Relaxed structures from a DFT study of an In vacancy near the interface of pseudomorphic In0.5Ga0.5As on InP(001)

They can include metastable forms and reference structures, such as a clean host or a free molecule. Learned potentials proposed many of the starting structures, and made any amorphous part.

A periodic cell (As56Ga24In71P40, charge +2, net moment 1 μB), relaxed in HSE06:
191
Lattice="11.8138 0 0 0 11.8138 0 0 0 35.5036" pbc="T T T"
As 4.359 1.594 0.725
As 10.265 1.596 0.739
As 1.514 4.373 0.725
As 7.42 4.373 0.74
As 4.357 7.501 0.739
As 10.269 7.5 0.728
As 1.511 10.278 0.741
As 7.413 10.287 0.723
In 5.887 0.029 2.185
In 11.794 0.026 2.191
Ga 2.937 2.978 2.211
Ga 8.843 2.979 2.222
In 5.89 5.935 2.191
In 11.799 5.932 2.183
Ga 2.936 8.885 2.222
Ga 8.841 8.888 2.206
As 1.588 1.481 3.663
As 7.492 1.479 3.667
As 4.298 4.462 3.663
As 10.208 4.465 3.665
As 1.586 7.385 3.667
As 7.496 7.391 3.663
As 4.3 10.372 3.666
As 10.202 10.369 3.663
Ga 2.943 0.015 5.149
Ga 8.849 0.012 5.149
In 5.895 2.969 5.125
In 11.804 2.968 5.125
Ga 2.944 5.919 5.149
Ga 8.852 5.923 5.148
In 5.898 8.876 5.125
In 11.801 8.875 5.124
As 4.319 1.484 6.607
As 10.227 1.482 6.605
As 1.582 4.435 6.608
As 7.489 4.436 6.606
As 4.32 7.39 6.605
As 10.227 7.391 6.607
As 1.581 10.342 6.606
As 7.489 10.342 6.609
In 5.904 0.003 8.084
In 11.811 0.002 8.084
Ga 2.951 2.955 8.069
Ga 8.858 2.954 8.067
In 5.905 5.91 8.084
In 11.811 5.91 8.083
Ga 2.952 8.861 8.067
Ga 8.859 8.861 8.069
As 1.597 1.477 9.549
As 4.32 4.417 9.549
As 10.227 4.417 9.548
As 1.597 7.383 9.549
As 4.321 10.324 9.549
As 7.504 1.476 9.55
As 7.504 7.384 9.55
As 10.227 10.323 9.551
In 0.006 2.945 11.021
In 5.911 2.943 11.022
Ga 2.959 5.896 11.006
Ga 8.866 5.895 11.005
In 0.006 8.849 11.023
In 5.914 8.852 11.022
Ga 2.959 11.803 11.006
Ga 8.866 11.801 11.008
As 4.334 1.445 12.493
As 10.242 1.445 12.49
As 1.598 4.424 12.494
As 7.505 4.425 12.491
As 10.243 7.348 12.494
As 4.335 7.353 12.489
As 1.598 10.332 12.491
As 7.505 10.331 12.498
Ga 2.966 2.929 13.929
Ga 8.872 2.928 13.923
Ga 2.97 8.84 13.923
Ga 8.878 8.834 13.929
In 0.012 5.88 13.985
In 5.919 5.886 13.976
In 0.013 11.793 13.978
In 5.918 11.793 13.984
As 1.618 1.47 15.438
As 7.524 1.478 15.436
As 4.333 4.373 15.433
As 10.237 4.359 15.437
As 1.62 7.384 15.429
As 7.523 7.377 15.436
As 4.326 10.28 15.437
As 10.241 10.279 15.435
In 0.015 2.903 16.931
In 5.925 2.922 16.926
Ga 2.974 5.875 16.851
Ga 8.879 5.861 16.854
In 0.038 8.838 16.922
In 5.932 8.833 16.919
Ga 2.973 11.781 16.869
Ga 8.877 11.776 16.855
As 1.569 4.478 18.349
As 10.296 7.26 18.341
As 4.398 1.341 18.371
As 10.312 1.3 18.381
As 7.484 4.47 18.381
As 4.389 7.265 18.36
As 1.577 10.388 18.393
As 7.465 10.403 18.371
In 8.871 2.845 19.91
In 2.974 2.909 19.901
In 0.037 5.888 19.904
In 5.92 5.867 19.929
In 3.019 8.843 19.944
In 8.909 8.838 19.886
In 0.019 11.725 20.005
In 5.932 11.78 19.975
P 1.494 1.45 21.417
P 10.413 4.343 21.371
P 4.483 4.356 21.402
P 1.516 7.335 21.401
P 7.394 7.419 21.411
P 7.418 1.403 21.489
P 10.369 10.19 21.505
P 4.51 10.282 21.489
In 8.68 5.643 22.603
In 3.016 5.863 22.834
In 0.028 2.889 22.907
In 5.913 2.895 22.911
In 8.907 11.709 22.949
In 2.962 11.777 22.878
In 0.073 8.719 22.957
In 5.973 8.825 23.004
P 1.518 4.411 24.304
P 4.437 1.433 24.379
P 10.319 1.468 24.367
P 7.381 4.446 24.38
P 4.401 7.386 24.366
P 1.45 10.318 24.378
P 7.494 10.235 24.615
In 2.968 2.947 25.844
In 8.876 2.972 25.836
In 0.113 5.928 25.757
In 5.948 6.012 25.819
In 2.961 8.898 25.847
In 11.736 11.762 25.821
In 5.908 0.022 25.917
P 8.83 8.897 25.856
P 10.332 4.554 27.201
P 7.472 7.672 27.192
P 10.058 10.253 27.193
P 1.401 1.482 27.268
P 7.354 1.563 27.311
P 4.441 4.511 27.269
P 1.437 7.447 27.274
P 4.379 10.397 27.326
In 11.783 3.027 28.731
In 8.875 6.032 28.71
In 11.701 8.874 28.728
In 8.764 0.049 28.789
In 2.888 0.062 28.793
In 5.869 3.033 28.791
In 2.929 5.946 28.766
In 5.881 8.974 28.796
P 4.389 1.54 30.228
P 10.3 1.534 30.178
P 1.453 4.466 30.213
P 7.382 4.539 30.169
P 4.41 7.443 30.2
P 1.384 10.364 30.178
P 10.296 7.438 30.258
P 7.351 10.39 30.285
In 5.855 0.067 31.728
In 11.77 0.055 31.684
In 2.921 3.001 31.74
In 8.83 3.023 31.689
In 11.795 5.941 31.705
In 5.885 5.965 31.691
In 2.899 8.908 31.694
In 8.829 8.909 31.773
P 1.439 1.493 33.168
P 7.36 1.527 33.16
P 4.417 4.499 33.165
P 10.314 4.484 33.167
P 1.452 7.406 33.168
P 7.346 7.403 33.191
P 4.381 10.393 33.163
P 10.32 10.413 33.184
In 5.883 3.002 34.642
In 11.784 2.988 34.64
In 5.864 8.905 34.641
In 11.794 8.902 34.641
In 2.917 0.036 34.691
In 8.829 0.056 34.687
In 2.934 5.949 34.686
In 8.836 5.938 34.693

A periodic cell (As56Ga24In71P40, charge -1, net moment 2 μB), relaxed in HSE06:
191
Lattice="11.8138 0 0 0 11.8138 0 0 0 35.5036" pbc="T T T"
As 4.377 1.564 0.728
As 10.282 1.566 0.729
As 1.53 4.343 0.728
As 7.439 4.341 0.729
As 4.375 7.473 0.729
As 10.284 7.471 0.726
As 1.532 10.248 0.729
As 7.437 10.25 0.726
In 0.001 0 2.165
In 5.908 -0.001 2.167
Ga 2.954 2.953 2.199
Ga 8.861 2.954 2.202
In -0.001 5.908 2.167
In 5.907 5.906 2.165
Ga 2.954 8.861 2.202
Ga 8.861 8.86 2.197
As 1.597 1.46 3.66
As 7.504 1.46 3.661
As 4.31 4.447 3.66
As 10.217 4.447 3.661
As 1.597 7.367 3.661
As 7.504 7.367 3.659
As 4.31 10.354 3.661
As 10.217 10.354 3.659
Ga 2.954 0 5.139
Ga 8.861 0 5.139
In 0 2.953 5.113
In 5.907 2.953 5.113
Ga 2.953 5.907 5.139
Ga 8.86 5.907 5.139
In -0.001 8.861 5.112
In 5.908 8.86 5.112
As 4.323 1.479 6.603
As 10.23 1.478 6.602
As 1.584 4.429 6.603
As 7.491 4.429 6.602
As 4.323 7.385 6.602
As 10.229 7.386 6.603
As 1.584 10.336 6.602
As 7.491 10.336 6.602
In 0 0 8.079
In 5.907 0 8.08
Ga 2.953 2.954 8.065
Ga 8.86 2.954 8.064
In 0 5.907 8.08
In 5.907 5.907 8.08
Ga 2.953 8.861 8.064
Ga 8.86 8.861 8.065
As 1.591 1.484 9.545
As 7.498 1.484 9.545
As 4.315 4.424 9.546
As 10.222 4.424 9.546
As 1.591 7.391 9.545
As 7.498 7.391 9.545
As 4.315 10.331 9.546
As 10.222 10.331 9.546
Ga 2.953 0.001 11.008
Ga 8.86 0.001 11.008
In 0 2.954 11.026
In 5.906 2.954 11.025
Ga 2.953 5.908 11.008
Ga 8.859 5.907 11.008
In 0 8.861 11.026
In 5.906 8.86 11.026
As 4.322 1.463 12.489
As 10.229 1.462 12.489
As 1.584 4.446 12.488
As 7.49 4.446 12.489
As 4.322 7.369 12.489
As 10.228 7.37 12.488
As 1.584 10.353 12.489
As 7.491 10.353 12.488
Ga 2.952 2.954 13.934
Ga 8.86 2.954 13.933
Ga 2.952 8.861 13.933
Ga 8.86 8.861 13.934
In 0 0.001 13.994
In 5.906 0 13.992
In 5.906 5.907 13.994
In 11.812 5.908 13.991
As 1.597 1.51 15.432
As 7.503 1.508 15.429
As 4.307 4.399 15.432
As 10.215 4.401 15.43
As 1.595 7.416 15.43
As 7.502 7.416 15.431
As 4.309 10.307 15.43
As 10.216 10.307 15.432
Ga 2.955 0.001 16.872
Ga 8.858 0.001 16.872
In 5.905 2.952 16.94
In 11.812 2.957 16.94
Ga 2.95 5.909 16.872
Ga 8.859 5.909 16.872
In 5.906 8.862 16.942
In 11.812 8.86 16.942
As 4.369 1.379 18.365
As 10.274 1.383 18.361
As 1.536 4.53 18.364
As 7.445 4.526 18.36
As 4.363 7.288 18.362
As 10.272 7.289 18.364
As 1.541 10.434 18.361
As 7.447 10.433 18.364
In 2.952 2.954 19.928
In 8.859 2.955 19.93
In 2.952 8.861 19.933
In 8.86 8.861 19.934
In 0.004 0.005 19.972
In 5.901 5.903 19.972
In 11.809 5.91 19.982
In 5.909 11.812 19.982
P 1.472 1.501 21.419
P 7.377 1.5 21.424
P 4.432 4.407 21.42
P 10.341 4.409 21.425
P 1.466 7.409 21.427
P 7.372 7.401 21.415
P 4.439 10.314 21.427
P 10.347 10.321 21.415
In 8.897 0.022 22.896
In 11.811 2.95 22.933
In 5.907 2.959 22.933
In 2.956 5.911 22.896
In 8.821 5.888 22.896
In 5.89 8.821 22.937
In 0.014 8.901 22.937
In 2.948 11.812 22.896
P 10.402 7.303 24.309
P 7.317 10.418 24.308
P 4.427 1.468 24.368
P 10.358 1.466 24.388
P 1.478 4.44 24.368
P 7.362 4.441 24.388
P 4.429 7.349 24.389
P 1.477 10.372 24.389
In 8.86 2.953 25.833
In 2.953 8.861 25.833
In 5.896 0.011 25.898
In 2.953 2.954 25.853
In 0.009 5.896 25.899
In 5.974 5.973 25.947
In 11.746 11.748 25.946
P 7.559 7.557 27.084
P 10.161 10.164 27.084
P 1.472 1.473 27.302
P 7.403 1.476 27.324
P 4.435 4.434 27.302
P 10.317 4.43 27.324
P 1.474 7.405 27.324
P 4.433 10.316 27.324
In 8.78 6.009 28.674
In 6.011 8.78 28.672
In 11.709 8.941 28.672
In 8.94 11.712 28.674
In 11.806 2.946 28.776
In 5.914 2.961 28.776
In 2.96 5.916 28.777
In 2.946 11.805 28.776
P 4.428 1.481 30.24
P 10.317 1.455 30.214
P 1.479 4.426 30.24
P 7.403 4.452 30.214
P 4.454 7.406 30.213
P 10.325 7.398 30.201
P 1.452 10.315 30.213
P 7.396 10.323 30.201
In 2.954 2.953 31.72
In 8.86 2.953 31.686
In 5.908 5.909 31.67
In 11.796 5.925 31.659
In 2.953 8.86 31.684
In 8.86 8.86 31.69
In 5.925 11.796 31.659
In 11.812 11.812 31.67
P 1.468 1.453 33.179
P 7.38 1.456 33.166
P 4.439 4.454 33.179
P 10.341 4.45 33.166
P 1.472 7.364 33.165
P 7.38 7.365 33.175
P 4.435 10.356 33.165
P 10.341 10.356 33.175
In 5.911 2.95 34.616
In 11.81 2.957 34.616
In 0.002 8.861 34.614
In 5.905 8.86 34.614
In 8.861 0.002 34.661
In 2.95 5.91 34.663
In 8.86 5.905 34.661
In 2.957 11.81 34.663

A periodic cell (As112Ga48In143P80, charge +3), relaxed in HSE06:
383
Lattice="11.8138 11.8138 0 -11.8138 11.8138 0 0 0 35.5036" pbc="T T T"
As 1.531 4.344 0.736
As -7.45 7.491 0.746
As -1.538 7.48 0.737
As -4.387 10.262 0.729
As -7.449 13.389 0.736
As -1.549 13.391 0.746
As -4.383 16.158 0.75
As 1.523 16.165 0.747
As 7.439 16.166 0.75
As 1.53 22.071 0.749
As -1.537 1.58 0.751
As 4.362 7.478 0.751
As 1.523 10.25 0.75
As 7.434 10.254 0.754
As 4.363 13.392 0.75
As -1.543 19.298 0.754
In -0.006 0.008 2.189
Ga -2.959 2.963 2.236
Ga 2.948 2.959 2.228
In -5.913 5.92 2.183
In -0.004 5.912 2.178
In 5.899 5.913 2.189
Ga -8.867 8.87 2.237
Ga -2.963 8.871 2.217
Ga 2.944 8.866 2.236
Ga 8.852 8.868 2.242
In -5.915 11.823 2.18
In -0.012 11.821 2.183
In 5.898 11.823 2.19
Ga -2.963 14.774 2.237
Ga 2.944 14.777 2.235
In -0.008 17.729 2.192
As -1.599 4.461 3.672
As 4.303 4.455 3.672
As -4.312 7.372 3.667
As 1.59 7.362 3.672
As -7.508 10.368 3.672
As -1.608 10.364 3.667
As 4.303 10.364 3.674
As 10.213 10.366 3.677
As -10.218 13.274 3.672
As -4.317 13.271 3.673
As 1.589 13.273 3.671
As 7.5 13.274 3.674
As -1.604 16.271 3.676
As 4.305 16.276 3.671
As -4.315 19.178 3.677
As 1.593 19.182 3.676
In -0.003 2.959 5.119
In -5.91 8.867 5.118
In -0.008 8.865 5.115
In 5.901 8.865 5.122
In -5.913 14.771 5.121
In -0.005 14.771 5.122
In 5.902 14.775 5.119
In -0.004 20.679 5.124
Ga -2.957 5.915 5.158
Ga 2.948 5.909 5.162
Ga -8.863 11.819 5.163
Ga -2.96 11.816 5.161
Ga 2.947 11.818 5.161
Ga 8.856 11.819 5.164
Ga -2.959 17.723 5.166
Ga 2.95 17.726 5.163
As -4.324 4.428 6.606
As 1.582 4.424 6.611
As -1.587 7.395 6.608
As 4.319 7.392 6.609
As -10.23 10.332 6.611
As -4.325 10.331 6.61
As 1.579 10.33 6.607
As 7.489 10.332 6.61
As -7.493 13.3 6.612
As -1.588 13.298 6.609
As 4.32 13.302 6.607
As 10.228 13.302 6.609
As -4.326 16.236 6.612
As 1.582 16.238 6.609
As -1.586 19.207 6.611
As 4.322 19.209 6.608
In -0.001 0.003 8.076
Ga -2.955 2.957 8.075
Ga 2.951 2.954 8.078
In -5.907 5.91 8.075
In -0.003 5.91 8.074
In 5.903 5.907 8.076
Ga -8.859 8.862 8.078
Ga -2.955 8.861 8.078
Ga 2.949 8.861 8.075
Ga 8.858 8.861 8.076
In -5.908 11.814 8.078
In -0.003 11.814 8.076
In 5.904 11.817 8.074
Ga -2.956 14.765 8.078
Ga 2.952 14.768 8.076
In -0.001 17.721 8.077
As -1.591 4.431 9.546
As 4.315 4.429 9.548
As -4.314 7.383 9.548
As 1.591 7.382 9.546
As -1.591 10.335 9.548
As 4.314 10.337 9.543
As 10.223 10.337 9.545
As -10.222 13.289 9.548
As 1.592 13.288 9.545
As 7.499 13.29 9.544
As -1.59 16.241 9.547
As 4.317 16.244 9.545
As -4.316 19.195 9.546
As 1.594 19.195 9.547
As -7.496 10.336 9.55
As -4.314 13.286 9.551
In 0.001 2.955 11.009
Ga -2.952 5.905 11.011
Ga 2.952 5.904 11.01
In -5.902 8.859 11.014
In 0.001 8.858 11.011
In 5.906 8.859 11.006
Ga -8.859 11.812 11.011
Ga -2.952 11.807 11.016
Ga 2.955 11.811 11.009
Ga 8.861 11.813 11.008
In -5.908 14.763 11.01
In 0.002 14.763 11.011
In 5.91 14.767 11.008
Ga -2.954 17.716 11.008
Ga 2.957 17.718 11.012
In 0.002 20.673 11.007
As -4.319 4.433 12.485
As 1.587 4.433 12.488
As -1.58 7.372 12.486
As 4.324 7.374 12.481
As -10.226 10.339 12.483
As -4.316 10.336 12.495
As 1.589 10.339 12.485
As 7.493 10.34 12.481
As -7.489 13.279 12.487
As -1.577 13.275 12.487
As 4.327 13.279 12.481
As 10.231 13.282 12.481
As -4.32 16.245 12.483
As 1.591 16.243 12.486
As -1.581 19.185 12.479
As 4.33 19.184 12.486
Ga -2.949 2.948 13.926
Ga -2.944 8.849 13.937
Ga -8.853 8.857 13.922
Ga 2.958 8.855 13.926
Ga -8.858 14.762 13.929
Ga -2.952 14.756 13.921
Ga 2.962 14.758 13.928
Ga -2.95 20.668 13.918
In -5.9 5.901 13.971
In 0.003 5.903 13.969
In -11.81 11.814 13.959
In -5.905 11.809 13.97
In 0.007 11.805 13.971
In 5.911 11.81 13.963
In -5.909 17.713 13.959
In 0.003 17.715 13.959
As -1.594 4.401 15.422
As 4.314 4.404 15.423
As -4.298 7.389 15.432
As 1.602 7.402 15.422
As -7.502 10.307 15.426
As -1.581 10.301 15.431
As 4.317 10.31 15.419
As 10.22 10.31 15.412
As -10.216 13.306 15.425
As -4.304 13.306 15.424
As 1.614 13.297 15.426
As 7.508 13.305 15.421
As -1.589 16.208 15.413
As 4.323 16.206 15.425
As -4.308 19.212 15.413
As 1.609 19.208 15.413
Ga 8.866 11.804 16.848
Ga -2.96 17.699 16.831
Ga 2.966 17.711 16.847
In 0.006 2.954 16.905
Ga -2.943 5.888 16.874
Ga 2.95 5.898 16.855
In -5.893 8.857 16.9
In 0.02 8.853 16.924
In 5.915 8.856 16.895
Ga -8.855 11.811 16.858
Ga -2.951 11.797 16.851
Ga 2.969 11.8 16.87
In -5.907 14.758 16.903
In 0.011 14.755 16.892
In 5.921 14.756 16.917
In 0.019 20.678 16.878
As 4.366 7.305 18.341
As 7.445 10.425 18.348
As -1.505 13.168 18.334
As 10.268 13.202 18.344
As 1.56 16.31 18.34
As -1.524 19.093 18.306
As 4.4 19.08 18.339
As -4.352 4.487 18.374
As 1.536 4.519 18.355
As -1.526 7.285 18.353
As -10.278 10.418 18.356
As -4.368 10.424 18.354
As 1.572 10.409 18.376
As -7.441 13.196 18.354
As 4.395 13.179 18.364
As -4.365 16.329 18.353
In -2.935 20.648 19.837
In 0.006 0.03 19.921
In 5.871 5.894 19.913
In -8.81 8.858 19.86
In -2.946 8.853 19.895
In 2.989 8.852 19.949
In -5.907 11.81 19.945
In -2.956 14.708 19.853
In 2.973 14.748 19.901
In 8.869 14.733 19.948
In -8.861 14.764 19.897
In 0.003 17.711 19.879
In -5.881 5.892 19.95
In 0.003 5.905 19.953
In 0.017 11.789 19.951
In 5.925 11.797 19.97
P 1.467 1.497 21.417
P -1.467 4.407 21.418
P -4.427 7.401 21.404
P 1.475 7.402 21.418
P 7.373 7.433 21.392
P -7.381 10.313 21.417
P -1.466 10.306 21.404
P 10.306 10.312 21.398
P -4.435 13.311 21.414
P 1.5 13.285 21.407
P -7.379 16.223 21.416
P -1.408 16.169 21.368
P 4.465 16.194 21.406
P 1.515 19.148 21.375
P 4.511 10.291 21.472
P 7.405 13.238 21.474
In -3.235 17.393 22.534
In 0.324 20.953 22.59
In -2.958 11.788 22.848
In 0.007 2.966 22.904
In -2.947 5.912 22.866
In 2.942 5.9 22.865
In -5.882 8.865 22.887
In -0.003 8.855 22.903
In 2.973 11.788 22.874
In -8.829 11.851 22.859
In -5.938 14.741 22.897
In 0.009 14.689 22.905
In 5.935 14.75 22.912
In 3.034 17.709 22.868
In 5.956 8.834 23.004
In 8.886 11.767 22.971
P 1.535 16.197 24.307
P -1.491 1.495 24.375
P -4.422 4.442 24.357
P 1.477 4.443 24.37
P -7.352 7.373 24.354
P -1.483 7.379 24.36
P 4.402 7.386 24.372
P -4.421 10.342 24.36
P 1.479 10.342 24.357
P -10.313 10.363 24.402
P -1.478 13.246 24.354
P 4.472 13.238 24.359
P -7.388 13.287 24.391
P -4.431 16.241 24.392
P 7.505 10.225 24.616
In 2.941 2.969 25.843
In -5.885 5.903 25.849
In -0.009 5.917 25.84
In 5.939 6 25.821
In -8.799 8.848 25.818
In -2.95 8.858 25.835
P 8.845 8.883 25.848
In -5.893 11.803 25.84
In 0.006 11.792 25.849
In 11.722 11.788 25.827
In -2.939 14.71 25.814
In 3.012 14.708 25.847
In -2.964 2.986 25.853
In 2.925 8.871 25.852
In 5.906 11.814 25.925
In 0.329 17.399 26.121
P 7.49 7.65 27.189
P 10.074 10.236 27.193
P 1.43 1.446 27.286
P -1.479 4.443 27.314
P 4.468 4.479 27.284
P -4.429 7.391 27.31
P 1.464 7.388 27.313
P -7.384 10.343 27.308
P -1.481 10.336 27.31
P 4.379 10.363 27.326
P -4.433 13.297 27.306
P 1.458 13.307 27.304
P 7.357 13.344 27.325
P -1.521 16.243 27.307
P 4.415 16.263 27.303
P 1.481 19.247 27.311
In -2.947 17.833 28.742
In -0.11 20.671 28.743
In -0.01 2.955 28.779
In -2.956 5.918 28.796
In 2.955 5.919 28.778
In -5.9 8.867 28.785
In -0.01 8.864 28.794
In 5.889 8.949 28.797
In -8.879 11.821 28.771
In -2.958 11.81 28.784
In 2.918 11.843 28.817
In 8.772 11.836 28.8
In -5.911 14.788 28.77
In -0.009 14.751 28.821
In 5.879 14.804 28.816
In 2.973 17.731 28.824
P 1.484 4.424 30.232
P 4.442 7.409 30.221
P -7.4 13.311 30.224
P 10.315 13.284 30.222
P -4.424 16.309 30.18
P 1.412 22.146 30.181
P -4.435 4.444 30.26
P -7.392 7.417 30.259
P -1.487 7.398 30.258
P -4.432 10.34 30.251
P 1.463 10.34 30.26
P 7.361 10.359 30.297
P -1.505 13.303 30.258
P 4.404 13.32 30.265
P 1.464 16.256 30.252
P -1.504 19.229 30.275
In 2.948 2.961 31.74
In -5.914 5.922 31.728
In 0.001 5.908 31.704
In 5.904 5.928 31.702
In 2.956 8.872 31.739
In -5.921 11.83 31.699
In -0.013 11.823 31.727
In 5.874 11.847 31.75
In 11.794 11.819 31.702
In -2.971 14.817 31.719
In 8.85 14.767 31.74
In -0.009 17.731 31.729
In 2.905 20.694 31.719
In -2.96 8.869 31.751
In 8.836 8.886 31.786
In 2.937 14.785 31.767
P -1.475 4.451 33.182
P 4.435 4.463 33.178
P -4.444 7.378 33.201
P 1.474 7.369 33.182
P 7.362 7.371 33.207
P -7.409 10.371 33.165
P -1.484 10.368 33.2
P 4.417 10.367 33.209
P 10.335 10.376 33.207
P -10.352 13.272 33.178
P -4.447 13.302 33.165
P 1.455 13.284 33.204
P 7.371 13.289 33.209
P -1.49 16.282 33.196
P 4.422 16.283 33.204
P 1.456 19.197 33.196
In -0.006 2.957 34.646
In -5.931 8.879 34.639
In -0.002 8.866 34.646
In -5.914 14.78 34.647
In -2.957 5.91 34.693
In 2.951 5.915 34.693
In 5.893 8.873 34.667
In -8.873 11.822 34.693
In -2.97 11.839 34.686
In 2.936 11.825 34.712
In 8.849 11.829 34.715
In -0.018 14.781 34.659
In 5.896 14.785 34.664
In -2.966 17.733 34.714
In 2.941 17.739 34.707
In -0.012 20.687 34.666
